Crystal & Space group & Case & measured & Functional & Remark & Result \\
\hline
RhBiSe & P213 & +2% biaxial strain in the (111) plane & - & HSE06 & - & average volume per atom 21 Å³ per atom \\
AlSe & - & two-dimensional crystal, in-plane ε$_{xx}$ = ε$_{yy}$ = -1% & - & r²SCAN & - & lowest zone-centre optic mode frequency (negative when imaginary) 63.25 cm⁻¹ \\
CoNi$_{4}$Pd$_{3}$ & P4/mmm, #123 & - & - & MS-PBEl & - & calculated VBM–CBM gap 0.0 eV \\
cassiterite (O$_{2}$Sn) & - & applied [110]–[001] shear of +1.5% & unstrained O2Sn (tetragonal, P42/mnm): band gap 3.6 eV & GW (G0W0@PBEsol) & - & calculated VBM–CBM gap 2.7 eV \\
TeTi$_{7}$ & Fm$\bar{3}$m, #225 & - & - & PBEsol & - & Poisson's ratio ν$_{H}$ in the Hill approximation 0.349 \\
ordered Hf$_{0.5}$Zr$_{0.5}$O$_{2}$ & Cmmm, #65 & applied [100]–[001] shear of +2.25% & - & HSE06 & doubtful & conduction-band effective mass 0.83 m₀ \\
CF$_{3}$GeI$_{3}$ & C2/m, #12 & - & - & HSE06+D3 & - & calculated density 3.380 g/cm^3; mean distance to the closest neighbouring atom 1.860 Å; lattice parameter along the a axis 13.75 Å; length of lattice vector b 10.26 Å; lattice constant c 7.316 Å; β (conventional cell) 95.72 deg \\
Co$_{4}$MoTa$_{5}$ & P4/mmm, #123 & - & - & PET-OMat-S (machine-learned potential) & without LO-TO splitting & maximum zone-center phonon frequency (no LO-TO splitting) 229 cm⁻¹ \\